When Ta₃MgCu₄O₁₂ (#146) (temperature: 300) is calculated with Boltzmann equation in r²SCAN+U (remark: without scattering by spins), the mean lattice thermal conductivity in r2SCAN+U at 300 K is 4.55 W/(m K), the lattice thermal conductivity in its worst direction at 300 K by the Boltzmann equation in r2SCAN+U is 4.36 W/(m K) and the ratio of the best direction's lattice thermal conductivity to the worst's at 300 K by the Boltzmann equation in r2SCAN+U is 1.14.
When Pt₂CuCaO₆ (#65) (temperature: 300) is calculated with Boltzmann equation in r²SCAN+U (remark: without scattering by spins), the mean lattice thermal conductivity in r2SCAN+U at 300 K is 39.9 W/(m K), the lattice thermal conductivity in its worst direction at 300 K by the Boltzmann equation in r2SCAN+U is 26.47 W/(m K) and the ratio of the best direction's lattice thermal conductivity to the worst's at 300 K by the Boltzmann equation in r2SCAN+U is 2.26.
We ran Boltzmann equation in r²SCAN+U on MoAlY₂O₆ (#14) (temperature: 300) (remark: without scattering by spins) and found that its mean lattice thermal conductivity in r2SCAN+U at 300 K is 6.00 W/(m K), its lattice thermal conductivity in its worst direction at 300 K by the Boltzmann equation in r2SCAN+U is 5.79 W/(m K) and its ratio of the best direction's lattice thermal conductivity to the worst's at 300 K by the Boltzmann equation in r2SCAN+U is 1.10.
When CoBe₂CuO₄ (#166) (temperature: 300) is calculated with Boltzmann equation in r²SCAN+U, the mean lattice thermal conductivity in r2SCAN+U at 300 K is 123.4 W/(m K), the lattice thermal conductivity in its worst direction at 300 K by the Boltzmann equation in r2SCAN+U is 65.69 W/(m K), the ratio of the best direction's lattice thermal conductivity to the worst's at 300 K by the Boltzmann equation in r2SCAN+U is 2.32, the mean width of the phonons, as a share of their frequency, at 300 K by the Boltzmann equation in r2SCAN+U is 0.46 % and the share of the lattice thermal conductivity that is tunnelling between modes at 300 K by the Boltzmann equation in r2SCAN+U is 0.74 %.
When nickel monoxide (#225) (temperature: 300) is calculated with Boltzmann equation in r²SCAN+U (remark: without scattering by spins), the mean lattice thermal conductivity in r2SCAN+U at 300 K is 42.0 W/(m K), the lattice thermal conductivity in its worst direction at 300 K by the Boltzmann equation in r2SCAN+U is 42.05 W/(m K) and the ratio of the best direction's lattice thermal conductivity to the worst's at 300 K by the Boltzmann equation in r2SCAN+U is 1.00. Experiment gives NiO (Fm-3m) a thermal conductivity of 0.37 W/(cm K) (single crystal, 310 K).
We ran Boltzmann equation in r²SCAN+U on NiSi(BO3)2 (R-3) (temperature: 300) (remark: without scattering by spins) and found that its mean lattice thermal conductivity in r2SCAN+U at 300 K is 22.9 W/(m K), its lattice thermal conductivity in its worst direction at 300 K by the Boltzmann equation in r2SCAN+U is 18.58 W/(m K) and its ratio of the best direction's lattice thermal conductivity to the worst's at 300 K by the Boltzmann equation in r2SCAN+U is 1.35.
When NiMn(BO3)2 (R-3) (temperature: 300) is calculated with Boltzmann equation in r²SCAN+U (remark: without scattering by spins), the mean lattice thermal conductivity in r2SCAN+U at 300 K is 23.9 W/(m K), the lattice thermal conductivity in its worst direction at 300 K by the Boltzmann equation in r2SCAN+U is 18.73 W/(m K) and the ratio of the best direction's lattice thermal conductivity to the worst's at 300 K by the Boltzmann equation in r2SCAN+U is 1.42.
We ran Boltzmann equation in r²SCAN+U on MoLu₂O₆ (#15) (temperature: 300) and found that its mean lattice thermal conductivity in r2SCAN+U at 300 K is 2.73 W/(m K), its lattice thermal conductivity in its worst direction at 300 K by the Boltzmann equation in r2SCAN+U is 2.36 W/(m K), its ratio of the best direction's lattice thermal conductivity to the worst's at 300 K by the Boltzmann equation in r2SCAN+U is 1.40, its mean width of the phonons, as a share of their frequency, in r2SCAN+U at 300 K is 2.5 % and its share of the lattice thermal conductivity that is tunnelling between modes at 300 K by the Boltzmann equation in r2SCAN+U is 20.23 %.
We ran Boltzmann equation in r²SCAN+U on Na2PbNiO4 (C2/c) (temperature: 300) (remark: without scattering by spins) and found that its mean lattice thermal conductivity in r2SCAN+U at 300 K is 3.80 W/(m K), its lattice thermal conductivity in its worst direction at 300 K by the Boltzmann equation in r2SCAN+U is 3.13 W/(m K) and its ratio of the best direction's lattice thermal conductivity to the worst's at 300 K by the Boltzmann equation in r2SCAN+U is 1.59.
When Co3Mn5O9 (P21) (temperature: 300) is calculated with Boltzmann equation in r²SCAN+U (remark: without scattering by spins), the mean lattice thermal conductivity in r2SCAN+U at 300 K is 2.59 W/(m K), the lattice thermal conductivity in its worst direction at 300 K by the Boltzmann equation in r2SCAN+U is 2.16 W/(m K) and the ratio of the best direction's lattice thermal conductivity to the worst's at 300 K by the Boltzmann equation in r2SCAN+U is 1.50.